reaction Cu(acac)2* → Cu(acac)* + acac* on Al-terminated θ-CuAl2(001), acac: acetylacetonate
functional: rev-vdW-DF2
remark: this method puts whole depositions too far uphill; a bond is so stretched that an adsorbate may be little more than its pieces; the surface itself rearranges
reaction energy (each species adsorbed separately): -1.70 eV

amorphous oxide with a metal composition of In:Ga:Zn = 4:1:1, O atom (bonded to 2 In and 2 Ga at 1.91 to 2.39 Å), pristine, quenched model 1
functional: HSE06 on r2SCAN geometries
remark: such values missed their lab check; a learned potential made the glass
quadrupole coupling C_Q of ¹⁷O: 4.56 MHz

RuAl (space group Pm3̄m), pure shear stress on the (110) plane in the [001] direction
functional: r²SCAN
remark: run without spin, though a magnetic state lies lower at the highest stress
lowest phonon frequency (over a small supercell's wavevectors without the translations, negative if imaginary, at 14% shear strain): 2.05 THz
lowest phonon frequency (over a small supercell's wavevectors without the translations, negative if imaginary, at 17.5% shear strain): 1.06 THz

β-Ga₂O₃ (010) surface without adsorbates, O atom (in ClMoO2; bonded to Mo, and to Ga of the surface) of the adsorbed product of the step MoO2Cl2 → MoO2Cl* + Cl*, adsorption density 0.73 nm⁻²
functional: r2SCAN ΔSCF on r2SCAN+rVV10 geometries
remark: its lab check passed, but had no case like this; the surface is metastable, as it has a lower form; the product may have lower forms
core-level O 1s binding energy (from the vacuum level of the adsorbate-free surface, calibrated to one measured line): 536.94 eV
core-level O 1s binding-energy shift (relative to the substrate's own line): 0.60 eV
initial-state part of the O 1s shift (relative to the substrate's own line): 1.09 eV
final-state (screening) part of the O 1s shift (relative to the substrate's own line): -0.49 eV

amorphous oxide with a metal composition of In:Ga:Zn = 3:1:1, Ga atom (bonded to 4 O; 3.40 Å from the defect) at interstitial H (charge +1; as a hydroxyl; nearest metals Ga at 2.6 Å, In at 2.6 Å, In at 2.6 Å, In at 3.0 Å and Zn at 3.2 Å)
functional: HSE06 on r2SCAN geometries
remark: such values missed their lab check; a learned potential made the glass
quadrupole coupling C_Q of ⁷¹Ga: 26.3 MHz

gaseous Fe(allyl), name: (allyl)iron
functional: ωB97M-V//ωB97X-D3(BJ)
remark: not checked against measurements; a ground state's spin is unsure; spin-contaminated
adiabatic ionization energy: 6.37 eV

C (space group Fd3̄m), point defect W_C, neutral defect with 2 unpaired electrons
functional: HSE06 (partly with r2SCAN force constants) + T-matrix
remark: not checked against measurements; leaves out scattering by the defect's spin or reorientation; from a small supercell, whose images affect the defect strongly
resonant phonon-scattering frequency: 4.3 THz

a free-standing (001) film of 6 cation layers cut from polar orthorhombic (Pca21) Hf0.5Zr0.5O2, polar axis c, Hf and Zr in alternate planes, 1×2 cell, with 2 × (OH⁻ added on the positive face and H⁺ added on the negative face), doped with 2 Gd for Hf and 1 O vacancy per 53 Å² cell, dopants in the middle layers
functional: r2SCAN+rVV10
remark: not checked against measurements; the doped film is only metastable
mean effective coordination number of Gd: 7.05
mean bond length of Gd: 2.319 Å
mean Bader charge of Gd: 2.12 e
shortest distance from Gd to Gd: 5.24 Å
shortest distance from Gd to O vacancy: 3.20 Å
mean change in the bond vectors far from the dopants: 0.09 Å

Br loss from adsorbed MoO₂(NH₃)Br₂ to give MoO₂(NH₃)Br* and Br* on β-Mo₂N(001) with Mo/N termination
functional: optB88-vdW//rev-vdW-DF2
remark: this method puts whole depositions too far uphill
reaction energy (each species adsorbed separately): 0.01 eV

Mg + W system (two neutral atoms in free space), head-on approach along the lowest potential curve found, at the stated c.m. energy
functional: scalar-relativistic MP2
remark: not checked against measurements
distance of closest approach (at 300 eV): 0.762 Å
distance of closest approach (at 1000 eV): 0.540 Å
distance of closest approach (at 3000 eV): 0.373 Å

amorphous oxide with a metal composition of In:Ga:Zn = 1:3:2, O atom (neighbours Zn at 1.99 Å (which has 5 O), Zn at 2.00 Å (4 O), Zn at 2.05 Å (4 O), In at 2.19 Å (5 O); 3.87 Å from the defect) at an O vacancy holding one H (charge 0; as H on metal; the missing O was bonded to 1 In and 3 Ga; nearest metals Ga at 1.7 Å, In at 2.2 Å, Ga at 2.3 Å, Ga at 2.4 Å and Ga at 3.0 Å)
functional: LAK on r2SCAN geometries
remark: a learned potential made the glass; this form is never the stable one in HSE06
net s spin on the atom (in its PAW sphere): 0.003 electrons
net p spin on the atom (in its PAW sphere): 0.041 electrons

CHCCHC adsorbed on the Ir(211) surface
functional: r2SCAN+rVV10//rev-vdW-DF2
remark: the same calculation in rev-vdW-DF2 missed its lab check
formation energy (against CH4(g) and H2(g)): 4.26 eV

a-HfO₂ with an OH site density of 6.7 sites/nm², full inhibitor layer of diethyl disulfide (bound by Et2S2 → Et2S2*), 1.19 nm² supercell, coverage of 0.8 molecules/nm²
functional: transition-state theory on optB88-vdW//r2SCAN+rVV10
remark: r2SCAN+rVV10 missed its lab check on layers' densities and losses; one more molecule would fit; one patch of a glass that a learned potential made; this layer may not form
log10 of the rate constant of molecular desorption in s⁻¹ (150 °C): 2.4
log10 of the rate constant of molecular desorption in s⁻¹ (250 °C): 5.3
log10 of the rate constant of molecular desorption in s⁻¹ (350 °C): 7.2
log10 of the rate constant of molecular desorption in s⁻¹ (450 °C): 8.5

InGaZnO₄ in a low-density amorphous state at 5.53 g/cm³, O atom (bonded to 2 Ga and 1 Zn; 3.12 Å from the defect) at an O vacancy (charge 0; the missing O was bonded to 1 In and 2 Ga; nearest metals Ga at 1.6 Å, In at 1.7 Å, Ga at 2.5 Å, Zn at 3.0 Å and Ga at 3.5 Å)
functional: r²SCAN
remark: not checked against measurements; a learned potential made the glass; with the core hole its sign may differ
initial-state O 1s binding-energy shift (relative to its element's mean in the defect-free film): 0.26 eV
initial-state O 1s binding-energy shift (relative to the same atom without the defect): 0.09 eV

amorphous indium gallium oxide with an atomic In:Ga ratio of 1:5, O atom (bonded to 3 Ga; 2.74 Å from the defect) at an O vacancy holding one H (charge -1; as H on metal; the missing O was bonded to 1 In and 2 Ga; nearest metals Ga at 1.9 Å, In at 2.0 Å, Ga at 2.4 Å, Ga at 3.4 Å and Ga at 3.6 Å)
functional: r²SCAN
remark: such values missed their lab check; a learned potential made the glass; metals trap two of the electrons, and in HSE06 such forms are almost never as stable as charge +1
quadrupole coupling C_Q of ¹⁷O: 6.41 MHz
field-gradient asymmetry η: 0.36

a free-standing (110) film of 8 cation layers cut from monoclinic (P21/c) ZrO2, with 3 NH3 taken up on each face per 39 Å² cell
functional: r2SCAN+rVV10
remark: not checked against measurements
mean bond length in cation layer 1 (counted from the surface, mean of both faces): 2.134 Å
mean bond length in cation layer 2 (counted from the surface, mean of both faces): 2.158 Å
mean bond length in cation layer 3 (counted from the surface, mean of both faces): 2.141 Å
mean bond length in cation layer 4 (counted from the surface, mean of both faces): 2.144 Å

Ag (space group Fm-3m), Sb on Ag's site at the coherent twin boundary on (111)
functional: r2SCAN (VASP)
Bader charge of Sb (on the site nearest the fault plane): 0.0 e
shortest Sb-Ag distance (on the site nearest the fault plane): 2.951 Å
displacement of Sb off its site (on the site nearest the fault plane): 0.00 Å
Bader charge of Sb (far from the fault): 0.0 e
shortest Sb-Ag distance (far from the fault): 2.950 Å
displacement of Sb off its site (far from the fault): 0.00 Å

gas-phase reaction SnCl3(OEt) → SnHCl3 + MeCHO
functional: ωB97M(2)//PBE0-D3(BJ)
remark: not checked against measurements
activation enthalpy at 298 K (one step): 209.9 kJ/mol

strained SiO₂ etching by HF₂⁻(aq) (ring cluster Si(OH)₂O(SiH₂O), Si-O bond broken at Si(OH)₂-O), associative attack at 1 molar etchant, with 3 more water molecules included explicitly
functional: PBE0-D3(BJ)/SMD//B3LYP-D4
remark: this method missed its lab check
Gibbs energy of the reactant complex relative to the separated reactants (25 °C): 3.9 kJ/mol
Gibbs energy of the first transition state relative to the separated reactants (Si-F forms and H transfer, 25 °C): 21.7 kJ/mol
Gibbs energy of the intermediate relative to the separated reactants (adduct, 25 °C): -30.7 kJ/mol
Gibbs energy of the second transition state relative to the separated reactants (Si-O breaks and H transfer, 25 °C): -29.4 kJ/mol
Gibbs energy of the product complex relative to the separated reactants (25 °C): -101.8 kJ/mol

interstitial-type H defect near the boundary of non-crystalline SiO₂ on non-crystalline InGaZnO₄, 0.6 Å into a-SiO₂ from interface 2, q = +1: 1 O neighbors, q = -1: 1 In + 1 Zn neighbors, EF = E_VBM(a-InGaZnO₄), H₂ molecule reference
functional: HISS
remark: one site in one model; includes a wider rearrangement of the stack; its depth differs with its charge; not checked against measurements
formation energy (charge -1): 4.59 eV

NH₄⁺ = NH₃ + H⁺ in aqueous solution
functional: PBE0-D3(BJ)/SMD//B3LYP-D4 with 12 explicit outer waters
remark: the method's mean absolute error on like measurements is 1.6 log units
pKa at 25 °C: 6.9

initially bare GaN(10-10), after adsorbing 1.0 HCl per nm², 0.99 nm² cell
functional: HSE06//r2SCAN+rVV10
shift of the vacuum level from the unmodified surface (against the potential deep in the slab): 0.50 eV

4H-SiC (space group P6₃mc), point defect Ru_Si, ground-state configuration in each charge state
functional: r²SCAN
remark: not checked against measurements
relaxation volume (charge -1, Fermi level at the valence band top): 6.1 Å³
relaxation volume (charge -1, Fermi level at the conduction band bottom): 5.7 Å³
slope of the formation energy with tensile biaxial strain in the (001) plane (charge -1, Fermi level at the valence band top): -77 meV/%
slope of the formation energy with tensile strain under uniaxial stress along [100] (charge -1, Fermi level at the valence band top): -31 meV/%

the gas-phase ion-pair formation e⁻ + Rh(C2H4)2 → Rh(C2H4)⁻ + C2H4⁺ + e⁻
functional: CCSD(T)//ωB97X-D3(BJ)
remark: not checked against measurements
thermochemical threshold energy at 0 K: 11.37 eV